Formula; Case; Functional; on-site IFC of Al (softest axis) [eV/Å²]; Intermediate principal value of the onsite force-constant tensor Φ_ii of the aluminum atom [eV/Å²]; Maximum principal value of the onsite force-constant tensor Φ_ii of the aluminum atom [eV/Å²]
zinc-blende gallium arsenide; interstitial Al atom, net charge +1 e; GGA-PBEsol; 7.1; 7.1; 12.0